Calculated properties

* Sc-Pd-Ga-Sn compound Sc3PdGaSn (I4/mmm, No. 139): DFT-HSE06 volume 20.0 Å³/atom
* (1 0 0) Cs4HITe surface (I4mm, No. 107), 14.1 Å slab: DFT-HSE06 ionization potential 3.03 eV
* Mg-Y-Pd-Al compound Mg2YPd4Al (R-3m, No. 166): DFT-HSE06 density of states within about 0.2 eV of the Fermi level 0.330 states/eV per atom
* Ta4Mo2RuCo (R-3m), neutral Mo-on-Ta antisite (next to 3 Co, 4 Mo and 1 Ru), 32-atom cell: DFT-PBEsol density of states within about 0.4 eV of the Fermi level 0.533 states/eV per atom, spin polarisation near the Fermi level 17.64 %, net spin moment of the cell 5.266 μB, largest spin moment on one atom 1.146 μB
* NbMoSi (Pnma), neutral Nb vacancy, 24-atom cell: DFT-PBEsol density of states within about 0.4 eV of the Fermi level 0.614 states/eV per atom
* Co3Cu, (11-20) film, about 7 Å thick ({110} on the underlying cubic axes), with Pd for the outermost Cu: DFT-HSE06 work function 4.34 eV
* trinickel boride (Cmcm, No. 63), Co dopant on a Ni site (14-fold site), site fraction 1/18: PET-OMat-S (machine-learned potential) substitution energy 0.31 eV
* W-Cr compound WCr2 (P63/mmc, No. 194), (10-10)-oriented surface, 4.1 Å slab: DFT-HSE06 density of states within about 0.2 eV of the Fermi level 0.351 states/eV per atom
* In4Te3S (Fmm2): PET-MAD-S 1.6 (machine-learned potential) volume 31.6 Å³/atom
* Mg-Pt-In compound Mg12PtIn3 (P4/mmm, No. 123): r2SCAN-L density of states within about 0.4 eV of the Fermi level 0.417 states/eV per atom
* Co-Pd-Ni compound CoPdNi10 (Imm2, No. 44), neutral Co-on-Ni antisite defect (site 4 of 7), vs. pure elements, 36 atoms/cell: r2SCAN+rVV10 (remark: doubtful: it includes the strain energy of another functional's geometry) formation energy -0.17 eV
* Ir-Co-Zn compound Ir2CoZn (P4mm, No. 99), (1 1 0)-oriented surface, 7.6 Å slab: DFT-PBEsol work function 5.16 eV
* Cd4HgS3Te2 (Cm, No. 8), neutral Hg-on-Cd antisite defect (next to 3 S and 1 Te), vs. pure elements, 30 atoms/cell: r2SCAN+D4 formation energy 1.06 eV
* aluminum (Immm, No. 71), substitutional Ir impurity, site fraction 1/48: DFT-PBEsol density of states within about 0.4 eV of the Fermi level 0.401 states/eV per atom
* Mo2SSeTe2, sheet: DFT-HSE06 (remark: doubtful) ionization potential 5.58 eV
* platinum zinc antimonide (Pt3ZnSb2) (Cmcm, No. 63): DFT-PBEsol formation energy -0.41 eV/atom